First-principles data

Crystal & Symmetry & Case & Theory & Result & observed \\
\hline
triclinic ordered Ga$_2$Te$_{1.5}$Se$_{1.5}$ & P1, No. 1 & under 8 GPa pressure & r²SCAN & softest optical mode frequency at q = 0 (negative if unstable) 43.57 cm^-1; mean clamped-ion dielectric constant 9.346; mean long-wavelength refractive index 3.057 & - \\
w-AlN & - & - & r²SCAN & softest optical mode frequency at q = 0 (negative if unstable) 249.8 cm^-1; Tr(κ$_L$)/3 at room temperature 342.9 W/(m K); κ$_{ph}$(300 K) perpendicular to the c axis 355.8 W/(m K); lattice thermal conductivity κ$_L$ along c at room temperature 317.2 W/(m K); κ$_l$,avg (300 K, no isotope scattering) 343.3 W/(m K) & thermal conductivity 180 W/(m K) (wurtzite, ceramic), thermal conductivity 285 W/(m K) (hexagonal), thermal conductivity 2.85 W/(cm K) (wurtzite, 300 K, highest measured value) \\
monoclinic Ca$_3$AsF$_3$ & P2$_1$/m, No. 11 & - & r²SCAN & softest optical mode frequency at q = 0 (negative if unstable) -104.2 cm^-1 & - \\
hexagonal TaSnSe$_2$ & P$\bar{6}$m2, No. 187 & -2.25% strain along [1$\bar{1}$00], no Poisson relaxation & MACE-MPA-0 (machine-learned potential) & softest optical mode frequency at q = 0 (negative if unstable) 24.60 cm^-1 & - \\